Calculated properties

| Formula | Symmetry | Case | Functional | Result |
|---|---|---|---|---|
| TiSn2O6 | P-31m | P-31m order with 33% unlike pairs | r²SCAN | density ρ 6.188 g/cm3; mean nearest-neighbor separation 2.019 Å; lattice parameter a 5.147 Å; unit cell dimension c 8.921 Å |
| tetragonal In2CaTe4 | I422 | - | HSE | heat of formation -0.8 eV atom⁻¹ |